Simulation summary

| Formula | Symmetry | System | Method | Remark | Result |
|---|---|---|---|---|---|
| the gas-phase reaction Ga(EtCp)3 → Ga(EtCp)2 + EtCp | - | - | ωB97M-V//PBE0-D3(BJ) | not checked against measurements | BDE at 298 K 253.5 kJ/mol; free energy change ΔG for the reaction at 298 K, 1 bar 187 kJ/mol; free energy change ΔG for the reaction at 500 K, 1 bar 139 kJ/mol; free energy change ΔG for the reaction at 700 K, 1 bar 91 kJ/mol |
| Be/W co-substituted rutile TiO2 (1 Be and 1 W per 8 f.u., each replacing one Ti) | - | lowest arrangement found, stress-free, space group P1, the ideal rutile cell's axes a ≤ b, single domain at 0 K and fixed strain | DFT (PBEsol) | the same calculation in r2SCAN+rVV10 missed its lab check; the rutile cell is partly reconstructed; the cell is polar, so this may be a frozen ferroelectric's response; undoped rutile TiO2 comes out much too soft | b-axis relative permittivity between −1 and +1 MV/cm 73.5; induced polarization along b at 1 MV/cm (stiffer sense) 6.38 μC/cm²; energy storage density at 1 MV/cm along b, in the stiffer direction 3.19 J/cm³; induced dipole moment per unit volume at 1 MV/cm along the dielectrically softer sense of b 6.46 μC/cm²; energy-storage density W at E = 1 MV/cm (E ∥ b, softer polarity) 3.24 J/cm³ |
| gas-phase reaction SnMe3(nPr) → SnHMe3 + propene | - | - | CCSD(T)//PBE0-D3(BJ) | not checked against measurements | reaction enthalpy ΔHr at T = 298 K 97.4 kJ/mol |
| splitting of chemisorbed SiFCH3 into adsorbed SiCH3 and a fluorine adatom on Si-terminated C54-type TiSi2(111) | - | - | optB88-vdW//rev-vdW-DF2 | the same calculation in rev-vdW-DF2 missed its lab check | forward barrier Ea,fwd, referenced to the adsorbed reactant 0.78 eV |
| gaseous WCp(CO)2(NO)⁺ | - | cation of: dicarbonyl(cyclopentadienyl)(nitrosyl)tungsten | ωB97M-V//ωB97X-D3(BJ) | - | ground-state spin multiplicity (2S + 1) 2 |
| amorphous InGaZnO4 | - | Zn atom (neighbours O at 2.02, 2.04, 2.06, 2.18 and 2.19 Å; nearest metal In at 3.01 Å; 2.25 Å from the defect) at interstitial H (charge +1; as a hydroxyl; nearest metals Zn at 2.2 Å, In at 2.6 Å, Ga at 2.7 Å, In at 2.8 Å and Ga at 2.9 Å) | HSE06 ΔSCF on r²SCAN geometries | not checked against measurements; a learned potential made the glass; without the cell's charged background, about 0.2 eV higher per unit of positive charge | Zn 2p core-level shift (CLS) from the mean Zn binding energy in the pristine film 0.43 eV |
| cluster of 5 Co atoms on the bare TiC(100) surface | - | lowest form found, unreacted with the surface | r²SCAN+rVV10 | this method missed its lab check; rests on an intact structure that is metastable against reacting with the surface; the reference is hcp Co, though this method puts fcc lower | excess energy per atom relative to the bulk metal 1.03 eV |
| zinc-blende InP | F-43m | interstitial hydrogen | r²SCAN+rVV10 with HSE06 band edges | - | (+/-) thermodynamic transition level above the valence band edge 1.22 eV; (+/-) thermodynamic transition level below the conduction band edge 0.20 eV |
| gas-phase dissociative ionization e⁻ + Rh(MeCp)(C4H6) → Rh(C4H6)⁺ + MeCp + 2 e⁻ | - | ligand: butadiene | ωB97M-V//ωB97X-D3(BJ) | not checked against measurements | thermochemical onset at 0 K 10.45 eV |
| zinc-blende AlSb | - | interstitial nickel, neutral, 1e20 defects/cm³ | PBEsol (partly with r²SCAN force constants) + T-matrix and Boltzmann transport | the same calculation in r2SCAN missed its lab check | lattice thermal conductivity κL at 200 K 32.6 W m⁻¹ K⁻¹; lattice thermal conductivity κL at 400 K 17.8 W m⁻¹ K⁻¹; lattice thermal conductivity κL at 600 K 12.2 W m⁻¹ K⁻¹ |
| overlayer of atomic carbon on the Sc/Si-terminated (010) surface of ScSi (lattice parameters c < a < b) | - | 1.16 nm² cell | rev-vdW-DF2 | the surface itself rearranges; lies above a mixture of thinner and denser layers in rev-vdW-DF2 | work function for an areal density of 6.9 adsorbates per nm² 3.74 eV; Bader net charge per adsorbed species (mean) at 6.9/nm² -2.22 e; work function for an areal density of 8.6 adsorbates per nm² 3.44 eV; Bader net charge per adsorbed species (mean) at 8.6/nm² -2.30 e |
| H-transfer step from adsorbed SiHF3 to the Ir(211) surface, SiHF3* → SiF3* + H* | - | - | RPBE//rev-vdW-DF2 | it probably has a faster way to split; DFT didn't follow the whole path; the reactant is unbound in this method, so this means little | forward barrier Ea,fwd, referenced to the adsorbed reactant 0.90 eV |
| amorphous SiO2 surface bearing 4.1 OH groups per nm² | - | inhibitor layer of pinacolborane (bound by HBpin + H* → BC6H12O2* + H2), 1.45 nm² cell | rev-vdW-DF2//r²SCAN+rVV10 | r2SCAN+rVV10 missed its lab check on layers' densities and losses; one patch of a glass that a learned potential made; sensitive to the site; the slab has a lower form; this layer may not form | ΔE_rxn per added molecule, 0 → 0.7 nm⁻² -1.70 eV; ΔE_rxn per added molecule, 0.7 → 1.4 nm⁻² -1.10 eV; ΔE_rxn per added molecule, 1.4 → 2.1 nm⁻² -1.28 eV; ΔE_rxn per added molecule, 2.1 → 2.8 nm⁻² -0.86 eV; ΔE_rxn per added molecule, 2.8 → 3.4 nm⁻² 0.12 eV |
| Mo(NH2)Cl(ad) → Mo(NH)Cl(ad) + H(ad) on β-Mo2N(001) (Mo/N-terminated) | - | - | harmonic transition-state theory on optB88-vdW//rev-vdW-DF2 | the same calculation in rev-vdW-DF2 missed its lab check on barriers; the program warned about an electronic state | log10(kf/s⁻¹) at 200 °C 2.0; log10(kf/s⁻¹) at 300 °C 4.0; log10(kf/s⁻¹) at 400 °C 5.4 |
| rock-salt AlN co-doped with 6.25 at.% Zn and 2.08 at.% Mo (cation basis) | - | stress-free, one quasi-random Al44Zn3MoN48 cell | DFT-LDA | not checked against measurements | lattice parameter a 4.037 Å |
| hydrogenated amorphous silicon carbonitride (a-SiCN:H, 21 at.% H, Si46N32C26H28 cell) | - | reaction Si-H + H2O → Si-OH + H2 of one molecule with one Si-H bond, at one 1.49 Å bond picked for a low transition state and for a low product, with the attacked Si bonded to 1 H and 3 N, and the leaving H to 1 Si, at the transition state | r²SCAN+rVV10 | the glass is a bond-switching model | magnitude of the imaginary frequency with all other glass atoms fixed 1016 1/cm; internuclear distance r between the attacked silicon and the leaving hydrogen 1.70 Å; distance from the molecule-derived O to the attacked Si site 1.87 Å; distance of the transferred hydrogen atom from the molecule's oxygen atom 1.12 Å; distance between the leaving H and the transferred H 1.16 Å |
| cubic InAs | F-43m | in tension along [100], other stresses relaxed | DFT (PBEsol) | - | true stress σ at a tensile strain of 15% 8.44 GPa; true stress σ at a tensile strain of 17.5% 9.76 GPa; true stress σ at a tensile strain of 20% 10.9 GPa; true stress σ at a tensile strain of 22.5% 11.9 GPa; true stress σ at a tensile strain of 25% 12.5 GPa; true stress σ at a tensile strain of 27.5% 13.0 GPa |
| Er/Ta co-substituted anatase TiO2 with 1 Er and 1 Ta on the Ti sublattice per 8 f.u. | - | lowest arrangement found, stress-free | DFT (PBEsol) | the same calculation in r2SCAN+rVV10 missed its lab check; these methods wrongly put other TiO2 phases below rutile | energy difference ΔE relative to the rutile structure -61.5 meV per formula unit |
| β-Si3N4 | P63/m | aluminum-carbon pair (Al_Si–C_Si), charge 0, C1 symmetry, local vibrational mode: the 2nd highest of 3 | r2SCAN meta-GGA | - | mode kinetic energy fraction on the defect C 0.58; mode kinetic energy fraction on N at 1.39 Å from the defect's C 0.16; mode kinetic energy fraction on N at 1.41 Å from the defect's C 0.07; mode kinetic energy fraction on N at 1.36 Å from the defect's C 0.05; angle of the mode eigenvector to the crystallographic c axis at the defect's carbon atom 49 degrees |
| Ru(C6H6)(chd) adsorbed on Ru(10-15) | - | chd: 1,3-cyclohexadiene | RPBE//rev-vdW-DF2 | the same calculation in rev-vdW-DF2 missed its lab check on binding energies; some starts fell apart, so it may be short-lived | Gibbs adsorption energy within the harmonic approximation at 200 °C and 10 Pa 0.28 eV; Gibbs adsorption energy within the harmonic approximation at 300 °C and 10 Pa 0.58 eV; Gibbs adsorption energy within the harmonic approximation at 400 °C and 10 Pa 0.87 eV |
| gaseous FeI(CO)3⁺ | - | quintet, cation of: tricarbonyliodoiron | r²SCAN-D4//ωB97X-D3(BJ) | a ground state's spin is unsure | relative electronic energy of the triplet (quintet = 0) -0.08 eV |
| bixbyite In2O3 | Ia-3 | Al migration by the interstitial mechanism, path: the lowest for long-range travel, charge +3 | r2SCAN meta-GGA | not checked against measurements | activation energy for migration under hydrostatic strain, volume change -1.5% 1.563 eV; activation energy for migration under hydrostatic strain, volume change +1.5% 1.672 eV; Em at -2% biaxial (001) in-plane strain, most favourable orientation 1.515 eV; Em at +2% biaxial (001) in-plane strain, most favourable orientation 1.581 eV; diffusion barrier for the most favourable orientation under uniaxial [110] loading, strain -1% 1.555 eV; diffusion barrier for the most favourable orientation under uniaxial [110] loading, strain +1% 1.608 eV |
| 4H-SiC | P63mc | gallium-hydrogen pair (Ga_Si–H_i), 4H polytype, charge 0, C1 symmetry | RPBE at r²SCAN's lattice | - | H-C bond distance at the defect site 1.109 Å |
| 4-layer MoSe2 with AbA BcB CaC AcA stacking | - | sites lettered from the bottom, anions in capitals | DFT-LDA | not checked against measurements | fixed lattice constant (a = a_monolayer) 3.244 Å; electrostatic potential jump from the vacuum below to the vacuum above -138.4 mV; 2D sheet polarization normal to the plane (positive toward the top) -1.225 pC/m |
| gaseous PtI2 | - | - | PBE0-D3(BJ) | spin-orbit coupling is treated only roughly | Pt-I bond length (central atom to ligand) 2.443 Å; IAO charge on the central Pt 0.26 e; net Bader charge on the Pt center 0.11 e |
| oxygen vacancy near the a-Al2O3/a-SiO2 interface | - | 2.6 Å into the amorphous Al2O3 from interface 1, at a site bonded to 3 Al | TASK | one site in one model; shallow levels aren't counted; a nearby site is lower; a lower state of another sort isn't counted; a lower structure may be missing | q(EF = E_VBM), a-Al2O3 2 e; equilibrium defect charge in the n-type limit, EF = EC of amorphous Al2O3 -2 e |
| Si-I | - | tin-carbon pair (Sn_Si–C_i), charge -1, spin 1/2, about Cs symmetry, nucleus: Si with 4 Si at 2.35 to 2.36 Å, 4.17 Å from the atom with the most spin | r²SCAN on HSE06 geometries | probably depends on the cell's size; the isotropic part lacks core polarization | Fermi-contact hyperfine coupling a for silicon-29 -23.0 MHz; axial spin-dipolar term b of the ²⁹Si A-tensor (A∥ = a_iso + 2b) -0.26 MHz |
| tetragonal ZrO2:Si (P42/nmc, Si at 6.25% of cations) | - | clamped to the polar phase's (111) plane at +1% biaxial strain, in its own lowest orientation, one quasi-random Zr30Si2O64 cell | r²SCAN+rVV10 | the tetragonal cell is distorted, and is tetragonal only on average | effective coordination number of Si 4.0; average length of bonds to Si 1.672 Å; effective coordination number of Zr 6.4; average length of bonds to Zr 2.136 Å; effective coordination number of O 2.9; average length of bonds to O 2.075 Å |
| the gas-phase dissociative electron attachment e⁻ + MoH2F → MoHF + H⁻ | - | - | r²SCAN-D4//ωB97X-D3(BJ) | not checked against measurements | thermochemical onset at 0 K 1.89 eV |
| amorphous In-Ga-Zn oxide (In:Ga:Zn = 4:2:3) | - | 13 non-hydroxyl O atoms (those within 4 Å of the defect) at interstitial H (charge +1; as a hydroxyl; nearest metals Zn at 2.5 Å, Zn at 2.5 Å, In at 2.5 Å, Ga at 2.8 Å and Ga at 2.8 Å) | r2SCAN meta-GGA | not checked against measurements; a learned potential made the glass; without the cell's charged background, about 0.2 eV higher per unit of positive charge | average initial-state O 1s core-level binding energy shift relative to the same atoms in the defect-free structure 0.14 eV |
| amorphous oxide with a metal composition of In:Ga:Zn = 2:3:1 | - | O atom (bonded to 2 Ga and 1 Zn; 2.80 Å from the defect) at an O vacancy holding one H (charge -1; as H on metal; the missing O was bonded to 1 In and 2 Ga; nearest metals Ga at 2.0 Å, In at 2.1 Å, Ga at 2.2 Å, Ga at 2.6 Å and Ga at 3.4 Å) | r2SCAN meta-GGA | not checked against measurements; a learned potential made the glass; it may ionize in a larger cell; metals trap two of the electrons, and in HSE06 such forms are almost never as stable as charge +1; without the cell's charged background, about 0.2 eV higher per unit of positive charge; with the core hole its sign may differ | O 1s binding energy shift in the initial-state approximation, relative to the O mean in the pristine film -0.30 eV; initial-state ΔBE(O 1s) vs. the same atom without the defect 0.05 eV |
| N on O's site with added H near the interface of amorphous Al2O3 on bixbyite In2O3(001) | - | 7.2 Å into the bixbyite In2O3 from interface 1 | HSE06 hybrid DFT | one site in one model; the passivant doesn't stay bonded at the defect | total spin magnetization in charge state +3 1 μ_B; largest atomic Hirshfeld spin population, on N, charge state +3 0.56 μ_B |